Computed values

We ran PBEsol on hexagonal NbCoSi (P$\bar{6}$2m) (+2.25% shear deformation between [0001] and [1$\bar{1}$00]) and found that its calculated band gap is 0.00 eV. We ran PBE on tetragonal Ba$_2$TiSnO$_6$ (P4/mmm) and found that its calculated band gap is 2.47 eV. When orthorhombic CdZn$_6$O$_7$ (Imm2) (+0.8% (010) biaxial strain) is calculated with LDA, the calculated band gap is 0.30 eV. We ran PBEsol on rhombohedral AuGaSn$_2$O$_6$ (R3) and found that its calculated band gap is 0.00 eV. When orthorhombic HfSiO$_4$ (Cmmm) is calculated with r²SCANh, the calculated band gap is 3.30 eV. As measured, HfSiO4 (amorphous) has a band gap of 6.0 eV. We ran PBEsol on orthorhombic ScBa$_2$Cu$_3$O$_7$ (Pmmm) (under 4 GPa) and found that its calculated band gap is 0.00 eV. We ran HSE06@PBE on CuPt-ordered GaAlAs2 (R3m) and found that its calculated band gap is 1.32 eV. We ran HSE06@PBE on HfZr3O8 (P-42m) and found that its calculated band gap is 6.15 eV. When monoclinic AlTaO$_4$ (C2/c) is calculated with HSE03, the calculated band gap is 4.70 eV. When monoclinic In$_2$Al$_2$S$_3$Se (Pm) (-0.75% (010) biaxial strain) is calculated with GW (G0W0 from PBE), the calculated band gap is 2.03 eV. We ran LAK on rhombohedral PbBi (R$\bar{3}$m) and found that its calculated band gap is 0.00 eV. We ran LAK on cubic perovskite LaAlO$_3$ and found that its calculated band gap is 4.11 eV. In experiments on LaAlO3 (perovskite, R-3c), the band gap is 5.6 eV. We ran GW (G0W0 from PBE) on tetragonal SiC$_3$ (P$\bar{4}$m2) (+3% (001) biaxial strain) and found that its calculated band gap is 2.59 eV. When tetragonal KYHf$_2$O$_6$ (I$\bar{4}$2m) is calculated with HSE06@PBE, the calculated band gap is 5.99 eV. We ran HSE06@PBE on orthorhombic Ga$_2$AsCl (Pmn2$_1$) (biaxially strained by +2% in the (001) plane, cell otherwise fixed) and found that its calculated band gap is 1.25 eV. When tetragonal YScIn$_2$N$_4$ (I4/mmm) is calculated with PBE, the calculated band gap is 0.00 eV. When orthorhombic NbMoO$_5$ (Amm2) (-0.5% axial strain in the [001] direction) is calculated with PBE, the calculated band gap is 0.00 eV. We ran r2SCAN on orthorhombic Fe$_2$Co$_3$PtNi$_2$ (Pmmm) (-3% (001) biaxial strain) and found that its calculated band gap is 0.00 eV. When trigonal PbSnBi$_2$ (P3m1) (-0.75% (0001) biaxial strain) is calculated with PW91, the calculated band gap is 0.00 eV. When MnHgTe2 (P-4m2) is calculated with PBEsol (remark: not the ground state), the calculated band gap is 0.00 eV. We ran r²SCAN0 on monoclinic Ce$_3$ZrO$_8$ (C2/c) and found that its calculated band gap is 4.59 eV. We ran r2SCAN on orthorhombic Nd$_2$CuO$_4$ (Fmmm) and found that its calculated band gap is 0.00 eV. We ran HSE06@PBE on monoclinic MgCdZn$_2$O$_4$ (Pm) (ε = +3.6% along [010], all other strain components zero) and found that its calculated band gap is 2.27 eV. We ran GW (G0W0 from PBE) on rock-salt BaSe (Fm-3m) (+2.4% biaxial strain in the (001) plane) and found that its calculated band gap is 3.22 eV. Measurements on unstrained BaSe (NaCl type, Fm-3m) find a band gap of 3.42 eV (single crystal, 2 K, indirect, X conduction band to Gamma valence band). We ran LDA (VWN)+U on an isolated sheet of CoCl$_2$ (+2.4% in-plane biaxial strain) and found that its calculated band gap is 2.50 eV. When an isolated sheet of Bi$_2$Se$_3$ (+3% in-plane biaxial strain) is calculated with LDA, the calculated band gap is 0.50 eV. When monoclinic NbVO$_5$ (Cm) (-1.2% (001) biaxial strain) is calculated with PBE, the calculated band gap is 1.69 eV. We ran PBEsol on trigonal HgS (P3$_2$21) and found that its calculated band gap is 1.76 eV. Experiment gives it a band gap of 2.1 eV (cinnabar (alpha), direct). When trigonal WMoSe$_2$Te$_2$ (P3m1) (+1.5% (0001) biaxial strain) is calculated with HSE06@PBE, the calculated band gap is 0.79 eV. When monoclinic In$_3$GaP$_2$As$_2$ (Cm) (ε = +1% along [010], all other strain components zero) is calculated with r2SCAN, the calculated band gap is 0.62 eV. We ran PBE on monoclinic ordered W$_{0.5}$Mo$_{0.5}$N (C2/m) (+0.5% axial strain in the [010] direction) and found that its calculated band gap is 0.00 eV. When MgCdTe2 (P3m1) is calculated with PBEsol, the calculated band gap is 1.28 eV.